Crystal, Space group, Method, Remark, Maximum local magnetic moment [μ_B], Magnetization [T], Spin polarization ratio at the Fermi energy (absolute value) [%], Ferromagnetic stabilization energy relative to the lowest competing magnetic order [meV per magnetic atom]
Ag₂Ir₂O₅, "P2/m, #10", r²SCAN, the magnetic order is undecided, 0.06, 0.01, 6, 0.0